DFT results

* CrGa₂InS₆ (C2/c), temperature: 300 K: r2SCAN meta-GGA κ_lat (a axis) 2.0 W/(m·K), κL,b 2.0 W/(m·K), κL along c 2.5 W/(m·K)
* Ca₅Sb₃F (I4/mcm), temperature: 300 K: r2SCAN+rVV10 phonon thermal conductivity (κph) 1.3 W/(m·K), lattice contribution to thermal conductivity in the isotopically pure limit 1.3 W/(m·K), lattice thermal conductivity including grain-boundary scattering (100 nm grains) 1.1 W/(m·K), lattice thermal diffusivity (D_lat) 0.88 mm²/s, ρc_v 1.44 MJ/(m³ K), heat-capacity-weighted anharmonic linewidth-to-frequency ratio in percent 2.5
* Ca₅Sr₃Te₈ (R3̄m), temperature: 600 K: r2SCAN+rVV10 κ_lat (a axis) 2.7 W/(m·K), κL,b 2.7 W/(m·K), κL along c 3.1 W/(m·K)
* Cd₂CaP₂ (P3̄m1), temperature: 300 K: r2SCAN meta-GGA phonon thermal conductivity (κph) 3.5 W/(m·K), lattice contribution to thermal conductivity in the isotopically pure limit 3.5 W/(m·K), lattice thermal conductivity including grain-boundary scattering (100 nm grains) 2.0 W/(m·K), lattice thermal diffusivity (D_lat) 2.0 mm²/s, ρc_v 1.73 MJ/(m³ K), heat-capacity-weighted anharmonic linewidth-to-frequency ratio in percent 2.4
* SnRhTi (Cm), temperature: 300 K: r2SCAN meta-GGA phonon thermal conductivity (κph) 8.1 W/(m·K), lattice contribution to thermal conductivity in the isotopically pure limit 8.3 W/(m·K), lattice thermal conductivity including grain-boundary scattering (100 nm grains) 4.8 W/(m·K), lattice thermal diffusivity (D_lat) 3.9 mm²/s, ρc_v 2.10 MJ/(m³ K), heat-capacity-weighted anharmonic linewidth-to-frequency ratio in percent 0.67
* monoclinic LiYO2 (P21/c), at 300 K: r2SCAN meta-GGA κ_lat (a axis) 7.4 W/(m·K), κL,b 7.0 W/(m·K), κL along c 6.3 W/(m·K)
* AlMoO(PO4)2 (P4/ncc), at 300 K: r2SCAN+U phonon thermal conductivity (κph) 1.7 W/(m·K), lattice contribution to thermal conductivity in the isotopically pure limit 1.7 W/(m·K), lattice thermal conductivity including grain-boundary scattering (100 nm grains) 1.5 W/(m·K), lattice thermal diffusivity (D_lat) 0.82 mm²/s, ρc_v 2.01 MJ/(m³ K), heat-capacity-weighted anharmonic linewidth-to-frequency ratio in percent 6.0
* NiAs-type MnSe, temperature: 300 K: r2SCAN meta-GGA κ_lat (a axis) 2.5 W/(m·K), κL,b 2.5 W/(m·K), κL along c 3.2 W/(m·K)
* low-temperature 2H-MnBaO₃, temperature: 300 K: r2SCAN+U κ_lat (a axis) 2.3 W/(m·K), κL,b 2.3 W/(m·K), κL along c 33 W/(m·K)
* TiAu₂Cs₂Te₄ (C222), temperature: 300 K: r2SCAN+rVV10 κ_lat (a axis) 0.50 W/(m·K), κL,b 0.40 W/(m·K), κL along c 0.48 W/(m·K)
* Mg₂Ca₂GeSi (P4mm), temperature: 600 K: r2SCAN meta-GGA phonon thermal conductivity (κph) 2.3 W/(m·K), lattice contribution to thermal conductivity in the isotopically pure limit 2.3 W/(m·K), lattice thermal conductivity including grain-boundary scattering (100 nm grains) 1.9 W/(m·K), lattice thermal diffusivity (D_lat) 1.3 mm²/s, ρc_v 1.73 MJ/(m³ K), heat-capacity-weighted anharmonic linewidth-to-frequency ratio in percent 2.8
* CrPSeS3 (C2/m), at 300 K: r2SCAN+rVV10 κ_lat (a axis) 13 W/(m·K), κL,b 9.6 W/(m·K), κL along c 1.7 W/(m·K)
* Ga₂Cu₂Se₃S (C2), temperature: 300 K: r2SCAN meta-GGA phonon thermal conductivity (κph) 7.0 W/(m·K), lattice contribution to thermal conductivity in the isotopically pure limit 7.0 W/(m·K), lattice thermal conductivity including grain-boundary scattering (100 nm grains) 3.0 W/(m·K), lattice thermal diffusivity (D_lat) 3.8 mm²/s, ρc_v 1.85 MJ/(m³ K), heat-capacity-weighted anharmonic linewidth-to-frequency ratio in percent 2.1
* La2OSeF2 (P63/m), at 300 K: r2SCAN meta-GGA phonon thermal conductivity (κph) 3.0 W/(m·K), lattice contribution to thermal conductivity in the isotopically pure limit 3.0 W/(m·K), lattice thermal conductivity including grain-boundary scattering (100 nm grains) 2.3 W/(m·K), lattice thermal diffusivity (D_lat) 1.5 mm²/s, ρc_v 1.97 MJ/(m³ K), heat-capacity-weighted anharmonic linewidth-to-frequency ratio in percent 1.9
* paramelaconite (Cu₄O₃), temperature: 600 K: r2SCAN meta-GGA κ_lat (a axis) 7.1 W/(m·K), κL,b 7.1 W/(m·K), κL along c 5.7 W/(m·K)
* Sr3Al2P4 (Pnnm), at 300 K: r2SCAN+rVV10 phonon thermal conductivity (κph) 4.5 W/(m·K), lattice contribution to thermal conductivity in the isotopically pure limit 4.5 W/(m·K), lattice thermal conductivity including grain-boundary scattering (100 nm grains) 2.8 W/(m·K), lattice thermal diffusivity (D_lat) 3.0 mm²/s, ρc_v 1.50 MJ/(m³ K), heat-capacity-weighted anharmonic linewidth-to-frequency ratio in percent 1.3